SCAN+rVV10 predicts that Bi on the Ta site in Mo1 Ru1 Ta1 Ti1 in No. 216 (substituted fraction x = 1/8) (remark: doubtful: it includes the strain energy of another functional's geometry) has an energy of substitution of 2.38 eV.

DFT (PBEsol) predicts that a neutral vacancy on the Sn sublattice (site 4 of 4) in Ge3 Si1 Sn4 in No. 25 (32-atom cell, μi = μi(pure element)) has an E_form of 0.47 eV.

PET-OMAD-S (machine-learned potential) gives irarsite (IrAsS) in No. 198 an atomic volume of 16.1 Å^3/atom.

DFT (PBEsol) predicts that Cd on the Cu site in Cs5 Cu1 O2 Te1 in No. 123 (substituted fraction x = 1/4) has an energy of substitution of 1.13 eV.

PET-OMat-S (machine-learned potential) gives a (110)-oriented surface of Nb1 Pd1 Ti2 in No. 123 (11.2 Å thick layer) a surface energy γ of 1.75 J m⁻².

MACE-MPA-0 (machine-learned potential) gives Al2 Ni2 Si2 Ta1 Ti1 in No. 25 a θD from elastic constants of 398.9 K.

HSE06 hybrid DFT gives C3 Nb3 Ta2 V1 in No. 156 a density of states N(E) averaged over approximately EF ± 0.4 eV of 0.265 states/eV per atom.

r2SCAN+rVV10 predicts that a (311)-oriented surface of S2 Th1 in No. 225 (11.9 Å thick layer) has a conduction band minimum below the vacuum level of 3.19 eV.

r2SCAN meta-GGA gives Co on the Ni site (5-fold site) in La2 Ni3 Si4 Zn1 in No. 21 (substituted fraction x = 1/9) an energy of substitution of 0.50 eV.

DFT (PBEsol) predicts that C on the N site (site 2 of 2) in N3 Sc4 Zn1 in No. 194 (doped with 5.56% carbon) has a density of states N(E) averaged over approximately EF ± 0.4 eV of 0.416 states/eV per atom.

r2SCAN meta-GGA gives a (010)-oriented surface of Co1 P1 S1 in No. 31 (13.1 Å thick layer) a surface energy γ of 1.64 J m⁻².

r2SCAN-L predicts that Sn on the Cr site in Cr4 Mn1 S8 Zn1 in No. 119 (substituted fraction x = 1/8) (remark: doubtful: the moment doesn't fit the electron count, so bands are partly filled on this k-mesh) has a calculated maximum gap around the Fermi energy of 0.415 eV and a calculated gap between the highest occupied and lowest unoccupied levels of 0.000 eV.